Calculated properties

1. SiClCH₃ adsorbed on the Si-terminated Mo₅Si₃(110) surface: rev-vdW-DF2 (remark: this method missed its lab check) formation energy (against CH4(g), SiH4(g), HCl(g) and H2(g)) -1.69 eV
2. AlCl₃ adsorbed on a clean amorphous InGaZnO₄ surface, coverage 0.86 per nm², intact: rev-vdW-DF2//r2SCAN+rVV10 (remark: not checked against measurements; one small patch, and a learned potential made the glass; counts from the monomer, though the vapour can be largely dimers) adsorption energy (negative if bound) -3.36 eV
3. clean Rh(111) surface, C atom (in C6H18N3Sn; bonded to 3 H and N; one of 6 alike) of reacted Sn(NMe2)4 (split into C6H18N3Sn (on Rh) and C2H6N (on Rh)), coverage 1.01 per nm²: r2SCAN+rVV10 (remark: other products may be lower) bond length C-H 1.10 Å, bond length C-N 1.47 Å, height above the adsorbate-free surface's top heavy atom 2.8 Å
4. Si–N bond cleavage in Si(NH₂)₃-NHSiH₃ (a silicon nitride cluster model) by HF₂⁻ with NH₄⁺ in aqueous solution, 3 further explicit waters, etchant at 1 mol/L, its parts already together, associative path: ωB97M-V/C-PCM//B3LYP-D4 (remark: this method missed its lab check; in ωB97M-V/SMD it lies below a neighboring minimum, so is no barrier from that side) Gibbs energy of the second transition state relative to the separated reactants (H transfer, 25 °C) 7.3 kJ/mol, Gibbs energy of the fourth transition state relative to the separated reactants (Si-N breaks, 25 °C) 15.1 kJ/mol
5. a-InGaZnO (In:Ga:Zn = 1:3:2), O atom (neighbours Ga at 1.80 Å (which has 4 O), Zn at 1.94 Å (5 O), Zn at 1.95 Å (4 O); 2.33 Å from the defect) at interstitial H (charge 0; as H on metal; nearest metals Zn at 1.9 Å, Zn at 2.5 Å, Ga at 2.5 Å, Zn at 2.7 Å and Ga at 3.0 Å): LAK on r2SCAN geometries (remark: a learned potential made the glass; the structure isn't a minimum in HSE06; this form is never the stable one in HSE06) net s spin on the atom (in its PAW sphere) 0.004 electrons, net p spin on the atom (in its PAW sphere) 0.109 electrons
6. H-terminated Si₀.₅Ge₀.₅(100)-(2×1) (one H per dimer atom), C atom (in C5H11O2; bonded to H, 2 O and C) of reacted tBuCOOH (turned into C5H11O2 (with H from the slab, on Si)), coverage 0.82 per nm²: r2SCAN on r2SCAN+rVV10 geometries (remark: one random arrangement of the alloy; other products may be lower) Bader charge of C (ground state) 1.05 e, Bader charge of C (with the core hole, counting its charge) -0.03 e, adsorbate's gain of Bader electrons with the core hole (which overstates the charge transfer) 0.17
7. a-InGaZnO (In:Ga:Zn = 2:1:1), O atom (neighbours In at 2.05 Å (which has 4 O), Ga at 2.07 Å (5 O), In at 2.14 Å (5 O), In at 2.40 Å (6 O); 3.67 Å from the defect) at an O vacancy holding two H (charge 0; as two H on metals; the missing O was bonded to 4 In; nearest metals In at 1.9 Å, In at 2.4 Å, In at 2.6 Å, In at 3.5 Å and In at 3.6 Å): r2SCAN ΔSCF (remark: not checked against measurements; a learned potential made the glass; includes a lasting rearrangement of the glass) core-level O 1s binding-energy shift (relative to its element's mean in the defect-free film) 0.63 eV
8. adsorbed Ti atom on suspended single-layer penta-PdSe₂: r2SCAN+rVV10+SOC (remark: such values missed their lab check) transition level above valence band (+1/0) 0.08 eV, transition level below conduction band (+1/0) 1.53 eV, transition level relative to the vacuum level (+1/0) -5.53 eV, transition level above valence band (0/-1) 1.29 eV, transition level below conduction band (0/-1) 0.32 eV, transition level relative to the vacuum level (0/-1) -4.32 eV
9. palladium [Fm3̄m], oxygen interstitial migration: r2SCAN (remark: this method missed its lab check on diffusivities; run without spin, though r2SCAN would give the crystal moments) migration barrier for diffusion in three dimensions (without zero-point energy) 0.78 eV, migration barrier for diffusion in three dimensions (with zero-point energy) 0.75 eV
10. scandium and niobium co-doped HfO₂, monoclinic P21/c polymorph, 3.12% and 3.12% of cation sites respectively, stress-free, one quasi-random Hf30ScNbO64 cell: r2SCAN+rVV10 mean static permittivity (at fixed strain) 17.7, lowest principal static permittivity (at fixed strain) 14.4, middle principal static permittivity (at fixed strain) 18.5, highest principal static permittivity (at fixed strain) 20.3
11. gaseous MoCl5, name: molybdenum pentachloride: ωB97M-V//ωB97X-D3(BJ) Mo 4d share of the extra electron's orbital in the relaxed anion 64 %, Cl 3p share of the extra electron's orbital in the relaxed anion 33 %, root-mean-square radius of the extra electron's orbital in the relaxed anion 1.7 Å
12. Mo2 S2 Sb1 [P2₁/m], r2SCAN structure, axes b < a < c: r2SCAN mean Fermi velocity 4.12 ×10⁵ m/s
13. Hf2 Zn1 [I4/mmm]: optB88-vdW//rev-vdW-DF2 (remark: not checked against measurements) energy of formation -0.17 eV/atom
14. amorphous Ta₂O₅ with 4.7×10¹⁴ OH/cm², reaction Ru(EtCp)2 → Ru(EtCp)* + EtCp* (Ru(EtCp)2 = bis(ethylcyclopentadienyl)ruthenium), 1.27 nm² cell: r2SCAN+rVV10 (remark: not checked against measurements; one patch of a glass that a learned potential made; the slab has a lower form) reaction energy (from the separated reactants to the adsorbed products) 1.12 eV
15. monoclinic P21/c Hf₀.₅Zr₀.₅O₂ with 3.12% anion-site N doping and 1.56% of O sites vacant for charge compensation, clamped to the polar phase's (001) plane at 0% biaxial strain, in its own lowest orientation, one quasi-random Hf16Zr16O61N2 cell: PBEsol (remark: not checked against measurements) mean static permittivity (at fixed strain) 19.3, static permittivity normal to the film (at fixed strain, with its long axis along the film's normal and its twofold axis in the film's plane) 16.6, mean optical permittivity 5.23, lowest principal static permittivity (at fixed strain) 16.3, middle principal static permittivity (at fixed strain) 20.7, highest principal static permittivity (at fixed strain) 21.1
16. the sublimation 2 CrO2F2(s) → Cr2F4O4(g), layered structure, space group P21/c, 4 formula units per primitive cell: rev-vdW-DF2 (remark: this method missed its lab check on differences between like compounds; the volume may be wrong, to judge by measurements; the crystal's bond lengths may be wrong, to judge by measurements) change in zero-point energy on sublimation -2.3 kJ/mol
17. Si(110) surface with Cl termination, reaction SiH4(g) + Cl* → H* + SiH3Cl(g) (exchange with a surface group; the two bonds swap partners) at a surface Si atom, 1.25 nm² cell: r2SCAN+rVV10 (remark: includes the strain of a crowded layer) H-Si distance at the transition state (a bond that the reaction forms) 1.65 Å, Si-Cl distance at the transition state (a bond that the reaction forms) 2.28 Å, H-Si distance at the transition state (a bond that the reaction breaks) 1.84 Å, Si-Cl distance at the transition state (a bond that the reaction breaks) 2.23 Å, lower bound on the transition state's imaginary frequency 225 cm-1
18. zirconium nitride [Fm3̄m], titanium interstitial migration: r2SCAN Bader charge of Ti (in the lowest state) 1.34 e, magnetic moment of Ti (in the lowest state) 0.0 μB, relaxation volume (in the lowest state) 20.1 Å³, shortest Ti-N distance (in the lowest state) 1.98 Å, shortest Ti-Zr distance (in the lowest state) 2.40 Å
19. atomic Rh adsorbed on Al/Rh-terminated RhAl(110): RPBE//rev-vdW-DF2 (remark: the same calculation in rev-vdW-DF2 missed its lab check) formation energy (against Rh(s)) 0.76 eV
20. Hf₀.₅Zr₀.₅O₂:Ca (6.25 cat%) in the monoclinic P21/c phase with compensating V_O on 3.12% of sites, stress-free, one quasi-random Hf15Zr15Ca2O62 cell: r2SCAN+rVV10 effective coordination number of O 3.4, mean bond length of O 2.134 Å
21. B2 TiRe, r2SCAN structure: r2SCAN+SOC mean Fermi velocity 7.40 ×10⁵ m/s
22. CoSi2, A step (close-packed, with a square microfacet) on the (111) surface, fluorite structure, unreconstructed, terrace ending in a whole Si-Co-Si layer, one layer high, from the vicinal (112) surface with terraces 8.7 Å wide, lowest-energy edge termination in PBEsol at midway chemical potentials, whose least coordinated atom is Si with 5 neighbours, with 1 more Si atom per period than the crystal and its terraces would have, for the Si atom with 6 neighbours within 2.76 Å: PBEsol outward displacement from the bulk site (normal to the vicinal surface) -0.09 Å, mean change in its bond lengths from the bulk -1.8 %
23. capture of a free electron by vapor-phase WCl(OH) with dissociation to WCl⁻ + OH: ωB97M-V//ωB97X-D3(BJ) (remark: not checked against measurements; a ground state's spin is unsure) thermochemical threshold energy at 0 K 3.60 eV
24. gaseous Zr(iBu)Cl3: PBE0-D3(BJ) Zr-C distance (centre to ligand) 2.160 Å, shortest Zr-Cl distance (centre to ligand) 2.333 Å, longest Zr-Cl distance (centre to ligand) 2.346 Å, intrinsic atomic orbital charge on the central Zr 1.28 e, Bader charge on the central Zr 2.29 e
25. a-InGaZnO (In:Ga:Zn = 2:1:2), Zn atom (bonded to 4 O; 3.68 Å from the defect) at an O vacancy holding two H (charge 0; as two H on metals; the missing O was bonded to 3 In and 1 Ga; nearest metals Ga at 1.9 Å, In at 2.3 Å, In at 2.6 Å, In at 2.6 Å and Ga at 3.3 Å): r2SCAN (remark: not checked against measurements; a learned potential made the glass; with the core hole its sign may differ) initial-state Zn 1s binding-energy shift (relative to its element's mean in the defect-free film) 0.01 eV, initial-state Zn 1s binding-energy shift (relative to the same atom without the defect) 0.05 eV
26. monoclinic (P21/c) HfO2 with Y on 6.25% of the cation sites and Ta on 6.25% of the cation sites, clamped to the polar phase's (001) plane at -2% biaxial strain, in its own lowest orientation, one quasi-random Hf28Y2Ta2O64 cell: r2SCAN+rVV10 density 10.178 g/cm³, effective polar phonon frequency 360 cm-1
27. SiCl₃ transfer from adsorbed cyclo[C(CH₂CH₃)(SiCl₃)CHCHCHCH] to the Ru/Si-terminated (110) surface of CsCl-type RuSi to leave adsorbed EtCp: RPBE//rev-vdW-DF2 (remark: a much lower path may exist) energy of the transition state relative to the gas-phase reactant 2.39 eV
28. Ru(0001) surface with a 1/4 ML p(2×2) oxygen adlayer in hcp hollow sites, C atom (in CF; bonded to F, and to 3 Ru of the surface) of reacted CF2 (split into CF (on Ru) and F (on Ru)), coverage 0.99 per nm²: r2SCAN ΔSCF on r2SCAN+rVV10 geometries (remark: its lab check passed, but had no case like this; other products may be lower) core-level C 1s binding energy (from the Fermi level, calibrated to one measured line) 284.97 eV
29. amorphous SiO2 with 4.1 OH per nm², reaction O-H* + MoCl5 → O-MoCl4* + HCl at a full inhibitor layer of (3-aminopropyl)triethoxysilane (bound by APTES + H* → SiC7H18NO2* + C2H6O; 1.4 per nm²), 1.45 nm² cell: HSE06-D3(BJ)//r2SCAN+rVV10 (remark: not checked against measurements; an unconfirmed saddle; one patch of a glass that a learned potential made; the slab has a lower form) transition-state energy (relative to the separated reactants) 0.05 eV, activation barrier (from the adsorbed state) 0.86 eV, shift of the transition-state energy by the inhibitor (inhibited less uninhibited surface, each at its best site) 0.56 eV
30. gas-phase reaction Te(NMe2)2 → Te(NMe2) + NMe2: r2SCAN-D4//PBE0-D3(BJ) (remark: not checked against measurements) bond dissociation enthalpy at 298 K 148.8 kJ/mol
31. single Ca atom on freestanding pristine monolayer 1H-WS₂, where it lands, in a periodic sheet of 81 atoms: r2SCAN+rVV10 (remark: the spin state depends on the k-mesh) highest filled level relative to the vacuum (on the atom's side) -3.62 eV, lowest empty level relative to the vacuum (on the atom's side) -3.55 eV
32. bixbyite In2O3 [Ia-3], interstitial Cu, charge +1: PBEsol (remark: rough, as an atom is too loosely held to be harmonic) stretching force constant between Cu and O (the 3 nearest O) 1.5 eV/Å², stretching force constant between Cu and In (the nearest In) 6.7 eV/Å², stretching force constant between Cu and O (the 4th to 6th nearest O) -0.1 eV/Å², stretching force constant between Cu and In (the 2nd to 4th nearest In) 4.0 eV/Å²